DFT results

- the gas-phase protolysis TaH3Cp2 + PH3 → TaH3(PH2)Cp + CpH: r²SCAN-D4//ωB97X-D3(BJ) (remark: the same calculation in ωB97M-V missed its lab check on activation energies) enthalpy barrier at 298 K with respect to the free reactants on the singlet potential energy surface 202.5 kJ mol⁻¹
- gas-phase abstraction Rh(MeCp)(chd) + OH → Rh(cyclo[CH2CHCHCHCHCH])(MeCp) + H2O, chd: 1,3-cyclohexadiene: transition-state theory with Eckart tunneling on PW6B95-D3(BJ)//ωB97X-D3(BJ) (remark: not checked against measurements; in ωB97M-V at 300 °C it's limited by collisions, so only an upper bound; part of the path wasn't followed, so the barrier may be higher; overstated, as the saddle lies below the reactants) log10 of the high-pressure-limit rate constant (cm³ molecule⁻¹ s⁻¹) at 100 °C -9.3, log10 of the high-pressure-limit rate constant (cm³ molecule⁻¹ s⁻¹) at 200 °C -9.2, log10 of the high-pressure-limit rate constant (cm³ molecule⁻¹ s⁻¹) at 300 °C -9.2, log10 of the high-pressure-limit rate constant (cm³ molecule⁻¹ s⁻¹) at 400 °C -9.2